Simulation summary

Formula & Symmetry & Functional & Remark & Result \\
\hline
Ni3 Pd6 Sb1 & C2/m & r2SCAN & the magnetic order is undecided & largest atom-resolved magnetic moment 1.03 μ_B; saturation magnetization 0.00 T; spin polarization ratio at the Fermi energy (absolute value) 0.00 %; FM stabilisation energy against the most favourable competing order -1.7 meV per magnetic atom \\
Si1 Ti2 (101) & I4/mcm & r2SCAN & - & workfunction 3.57 eV \\
Al1 Fe3 Ga1 (02-21) & R-3m & r2SCAN & perhaps lowered by a distortion & surface energy 1.75 J/m² \\
B2 La1 & P6/mmm & r2SCAN & - & crystallographic density D_x 6.42 g cm⁻³; E_coh per atom 5.70 eV atom⁻¹; DOS(E_F) 0.587 per eV per atom \\
Al1 N1 O4 (100) & F-43m & r2SCAN & - & E_vac − E_VBM 7.55 eV \\
Y2PtSe4 & P42/mnm & r2SCAN+rVV10 & - & magnetic moment per atom 0.00 μB per atom \\
Cr2 Sc1 Zn1 & P1 & r2SCAN & - & atomic volume 16.2 Å3/atom \\
Sc2TiIr5B2 & P4/mbm & r2SCAN & - & magnetic moment per atom 0.00 μB per atom \\
Be1 Li1 P1 & P4/nmm & diffusion Monte Carlo on cohesion (with LDA's fixed nodes, against r2SCAN) & - & cohesive energy correction ΔE_coh from diffusion quantum Monte Carlo -0.19 eV atom⁻¹ \\
L10 PtHg & - & r2SCAN & - & crystallographic density D_x 18.67 g cm⁻³; energy above the convex hull of competing phases 84 meV per atom; E_coh per atom 3.08 eV atom⁻¹; DOS(E_F) 0.24 per eV per atom \\
Ca1 Ni3 Se4 & Imm2 & r2SCAN & - & atomic volume 18.7 Å3/atom \\
Fe1 Sc2 (110) & P-1 & r2SCAN & - & surface energy 1.33 J/m² \\